Computed values

[DFT-r2SCAN] NiWO4 (space group P21/c), (001) surface, 7.5 Å film: magnetic moment = 0.33 μB/atom
[DFT-HSE06] InAsS₃, P on the As site (P_{As}) in a sheet, substituted fraction x = 1/4: valence band maximum below the vacuum level = 6.12 eV
[DFT-PBEsol] 6R-TaS2 (space group R3m), Fe substituting for Ta (site 1 of 2), 1 in 8: DOS within ~0.4 eV of EF = 0.441 states/eV per atom
[DFT-PBEsol] (110)-oriented fluorite-type FeSi₂ surface, 9.4 Å thick: calculated energy gap = 0.00 eV; vs expt.: bulk FeSi2 (Cmce): band gap = 0.87 eV (direct, optical absorption)
[HSE12s] (0001)-oriented RhZn₂Ga surface (space group P6₃/mmc), 7.9 Å thick (remark: doubtful): DOS within ~0.2 eV of EF = 0.382 states/eV per atom
[DFT-PBEsol] A15 Nb₃Ge, Li on the Ge site (Li_{Ge}), 6.25% Li-doped (remark: doubtful: the average over energy may be far from the value at the Fermi level itself, and can even change the other way): DOS within ~0.4 eV of EF = 1.092 states/eV per atom
[LAK] MgAl₂O₄ (space group I4₁/amd): calculated width of the largest electronic gap close to EF = 6.483 eV, calculated gap between the highest occupied and lowest unoccupied levels = 6.483 eV
[DFT-PBEsol] (110)-oriented AuGeP₂ surface (space group I4̄2d), 7.8 Å thick: γ_surf = 0.62 J/m²
[vdW-DF-C09] (001)-oriented CaIrIn₂ surface (space group Cmcm), 8.0 Å thick: DOS within ~0.2 eV of EF = 0.517 states/eV per atom
[DFT (LDA)] YPd₂Ga, (100) film, thickness ≈ 7 Å: workfunction = 4.64 eV
[DFT-r2SCAN] Pd₃AuZn (space group C2/c): calculated energy gap = 0.00 eV
[rSCAN] purple plague (AuAl₂) (space group Fm3̄m), Pb on the Al site (Pb_{Al}), substituted fraction x = 1/16: DOS within ~0.4 eV of EF = 0.267 states/eV per atom
[DFT-r2SCAN] In₁₂Al₁₁GeP₂₀Sb₄ (space group P3m1): DOS within ~0.4 eV of EF = 0.079 states/eV per atom
[DFT-r2SCAN] HfTiSiGe (space group P21/m): mean atomic volume = 16.4 A^3/atom
[TM] (100)-oriented Ca₂Au₂Cu surface (space group Immm), 8.4 Å thick (remark: doubtful: it includes the strain energy of another functional's geometry): γ_surf = 1.08 J/m²
[DFT-PBEsol] In₄La₂PtLi (space group Pm): DOS within ~0.4 eV of EF = 0.604 states/eV per atom